DFT results

Crystal  Functional  Energy relative to the P63mc (form 1) structure [meV/atom]
15R-ZnS  PBEsol  0.09